Crystal; Symmetry; Case; Method; Result; measured
Mg3RuO5; Cc; -; r2SCAN; "crystal density 4.60 g cm⁻³; energy of cohesion 5.13 eV/atom"; -
Bi3O2S3; I4/mmm; -; r²SCAN+D4; "crystal density 7.61 g cm⁻³; formation energy ΔE_cp relative to the most competing phases 32 meV per atom"; -
NdInVN3; P21/c; -; r2SCAN; "crystal density 6.53 g cm⁻³; formation energy ΔE_cp relative to the most competing phases 53 meV per atom; density of states at the Fermi level 0.21 per eV per atom"; -
In2MoO3; No. 143; -; r2SCAN; "crystal density 5.76 g cm⁻³; formation energy ΔE_cp relative to the most competing phases 115 meV per atom; energy of cohesion 4.62 eV/atom; density of states at the Fermi level 0.06 per eV per atom"; -
Ba3FeN5W; No. 36; -; r2SCAN; "crystal density 6.38 g cm⁻³; formation energy ΔE_cp relative to the most competing phases -15 meV per atom; energy of cohesion 5.23 eV/atom"; -
Ge2Mo3; No. 2; -; r2SCAN; "crystal density 9.25 g cm⁻³; formation energy ΔE_cp relative to the most competing phases 78 meV per atom; energy of cohesion 5.00 eV/atom; density of states at the Fermi level 0.44 per eV per atom"; -
Cr4Si3; No. 12; -; r2SCAN; "crystal density 5.63 g cm⁻³; formation energy ΔE_cp relative to the most competing phases 37 meV per atom; energy of cohesion 4.18 eV/atom; density of states at the Fermi level 0.46 per eV per atom"; -
AlCuMgTe3; No. 20; -; r²SCAN+rVV10; "crystal density 4.75 g cm⁻³; formation energy ΔE_cp relative to the most competing phases 21 meV per atom; energy of cohesion 3.45 eV/atom"; -
Al5Fe2Ge3; No. 166; -; r2SCAN; "crystal density 4.51 g cm⁻³; formation energy ΔE_cp relative to the most competing phases 198 meV per atom; energy of cohesion 3.86 eV/atom; density of states at the Fermi level 0.40 per eV per atom"; -
In3CrO6; R-3; -; r²SCAN+U; "crystal density 6.68 g cm⁻³; formation energy ΔE_cp relative to the most competing phases 13 meV per atom"; -
tetragonal Be12Ti; -; -; r2SCAN; "crystal density 2.33 g cm⁻³; formation energy ΔE_cp relative to the most competing phases -2 meV per atom; energy of cohesion 4.02 eV/atom; density of states at the Fermi level 0.22 per eV per atom"; density 2.26 g/cm³ (X-ray density)
KCrVOS2; Imma; -; r2SCAN; "crystal density 3.42 g cm⁻³; formation energy ΔE_cp relative to the most competing phases 6 meV per atom; energy of cohesion 4.57 eV/atom"; -
BFe3Sc3Si2; No. 189; -; r2SCAN; "crystal density 4.65 g cm⁻³; formation energy ΔE_cp relative to the most competing phases 135 meV per atom; energy of cohesion 5.09 eV/atom; density of states at the Fermi level 0.42 per eV per atom"; -
CaCo3O6; Cmcm; -; r2SCAN; "crystal density 4.71 g cm⁻³; formation energy ΔE_cp relative to the most competing phases -23 meV per atom; energy of cohesion 5.07 eV/atom; density of states at the Fermi level 0.23 per eV per atom"; -
AlCo2InO6; No. 146; NSP calculation; r²SCAN+U; crystal density 5.66 g cm⁻³; -
BaC5Ga4; No. 111; -; r²SCAN+rVV10; "crystal density 4.46 g cm⁻³; formation energy ΔE_cp relative to the most competing phases 920 meV per atom; energy of cohesion 4.63 eV/atom; density of states at the Fermi level 0.43 per eV per atom"; -